DFT results

Pb2CdSe2Te in P3m1; MACE-MPA-0 (machine-learned potential); lowest optical phonon frequency at Γ (imaginary shown as negative): 40.55 cm^-1
NbAu2 in P6/mmm; HSE06; lowest optical phonon frequency at Γ (imaginary shown as negative): 55.60 cm^-1
MgCdSe2 in P-4m2, -1.5% biaxial strain parallel to (100); PBEsol; lowest optical phonon frequency at Γ (imaginary shown as negative): 37.83 cm^-1
Ta2CTe2 in R-3m, on the lattice of Ta2CSe2; rVV10; lowest optical phonon frequency at Γ (imaginary shown as negative): 88.95 cm^-1
MgHg3S2Te2 in R3m, -1% biaxial strain parallel to (0001); r²SCAN; lowest optical phonon frequency at Γ (imaginary shown as negative): 17.09 cm^-1
Ca2LaS3 in P-3m1; r²SCAN; lowest optical phonon frequency at Γ (imaginary shown as negative): 105.3 cm^-1
In4S5Te in C2/m; PBEsol; lowest optical phonon frequency at Γ (imaginary shown as negative): -44.69 cm^-1
Mg2Bi2S4BrCl in Cm; HSE06; lowest optical phonon frequency at Γ (imaginary shown as negative): 38.29 cm^-1
Ti3RhZn2 in P4mm; r²SCAN; lowest optical phonon frequency at Γ (imaginary shown as negative): 125.3 cm^-1
Cd4SSe2Te in R3m, -1% biaxial strain in the (10-10) plane; PBEsol; lowest optical phonon frequency at Γ (imaginary shown as negative): 22.56 cm^-1
In4AlN2Sb3 in R3m; PET-OMat-S (machine-learned potential); lowest optical phonon frequency at Γ (imaginary shown as negative): 21.39 cm^-1
Pb2ZnO2Cl2 in C2/m; r2SCAN+rVV10; lowest optical phonon frequency at Γ (imaginary shown as negative): 62.02 cm^-1